Simulation summary

crystal & space group & theory & remark & energy per atom referenced to the R3m structure [meV atom⁻¹] \\
\hline
6H-SiC & P6$_{3}$mc & r²SCAN & doubtful: it includes the strain energy of another functional's geometry & -0.10 \\